Calculated properties

[HISS] GaIn₄P₂As₃ in Imm2, +3% biaxial (001) strain at constant perpendicular cell length: calculated minimum direct band gap = 0.905 eV, strain energy = 21.56 meV per atom, average in-plane normal stress (+ tensile, − compressive) = 4.199 GPa
[PBEsol] Cu₅Sn intermetallic in R32: lowest zone-centre optic mode frequency (negative when imaginary) = 80.11 cm^-1